Computed values

We ran HSE06+D3(BJ) on monoclinic Ga2S4Se (C2/m) (remark: doubtful: the cell and its end members may not have kept one structure) and found that its excess enthalpy over a mechanical mixture of C2/m Ga2Se5 and C2/m Ga2S5 is -72.06 meV/atom.

When monoclinic Ga2S2Se3 (Cm) is calculated with LDA (remark: doubtful: the cell and its end members may not have kept one structure), the excess enthalpy over a mechanical mixture of C2/m Ga2Se5 and C2/m Ga2S5 is 31.65 meV/atom.